Calculations on Fe2Ni6Pt in C2/m, monoclinic with r²SCAN yield an EFG asymmetry parameter η at the Fe site of 0.07, a Pt-site V_zz of 5.03 ×10²¹ V/m² and an EFG asymmetry parameter η at the Pt site of 0.65.
Calculations on BiP4O12 in C2/c, monoclinic with r²SCAN yield a total magnetic moment per atom of 0.00 Bohr magnetons per atom.
With r²SCAN, we obtain for the 193Ir Mössbauer spectrum of Sr2IrPdN in P4/mmm a Mössbauer quadrupole splitting of iridium of -9.74 mm/s, an Ir-site V_zz of -63.1 ×10²¹ V/m² and an EFG asymmetry parameter η at the Ir site of 0.00.
With r2SCAN + spin-orbit coupling, we obtain for MgGa2Se2S2 in R-3m, rhombohedral an intrinsic carrier density at 900 K of 8.4e+14 cm⁻³.